Computed values

Formula	System	Method	Remark	ΔE_ads, reactive, from the gas phase (exothermic < 0) [eV]
clean monoclinic HfO2(001) substrate after HCl adsorption	coverage 0.95 per nm², reacted: split into Cl (on Hf) and H (on O), 1 Cl-H bond opened	HSE06-D3//r2SCAN+rVV10	not checked against measurements; the surface is metastable, as it has a lower form	-3.17
Zr(NMe2)4 adsorbed on amorphous SiO2 with 4.1 OH per nm²	coverage 0.69 per nm², reacted: ZrC8H26N4 (with H2 from the surface, on O)	rev-vdW-DF2//r2SCAN+rVV10	the same calculation in r2SCAN+rVV10 missed its lab check; one small patch, and a learned potential made the glass; the surface is metastable, as it has a lower form; other products may be lower	-3.34
TiBr4 adsorbed on the clean NiSi(010) surface, indexed in the Pnma setting with b shortest	coverage 0.89 per nm², reacted: split into TiBr3 (on Ni and Si) and Br (on Si), 1 Br-Ti bond opened	vdW-DF2	not checked against measurements; the thin slab distorts; the surface is metastable, as it has a lower form; other products may be lower	-0.88
clean NiAl(110) with adsorbed SOCl2	coverage 1.08 per nm², reacted: split into SO (on Al and Ni) and 2 × Cl (on Al and Ni), 2 S-Cl bonds opened	rev-vdW-DF2	the same calculation in r2SCAN+rVV10 missed its lab check; other products may be lower	-4.63
BuPO3H2 adsorbed on Mo(110), with half a layer of O in threefold hollows (2×1)	coverage 0.55 per nm², reacted: split into C4H10PO3 (on Mo) and H (on O), 1 O-H bond opened	rev-vdW-DF2	not checked against measurements; other products may be lower	-2.42
H2S on the clean Ta-terminated (0001) surface of θ-TaN	coverage 1.12 per nm², reacted: split into S (on Ta) and 2 × H (on Ta), 2 S-H bonds opened	r2SCAN+rVV10	this method missed its lab check; the surface is metastable, as it has a lower form; other products may be lower	-6.86
acetylacetone (enol) adsorbed on bare bixbyite In2O3(111)	coverage 0.56 per nm², reacted: split into C5H7O2 (on In) and H (on O), 1 O-H bond opened	RPBE-D3//r2SCAN+rVV10	other products may be lower	-1.86
TiN(111) with a full layer of O in place of the next N layer, with adsorbed SiH3(NiPr2)	coverage 1.08 per nm², reacted: its Si on 1 O, rearranged, and in the adsorbate 1 Si-H bond opened and 1 N-H bond formed	r2SCAN+rVV10	not checked against measurements; an idealized termination; other products may be lower	-1.91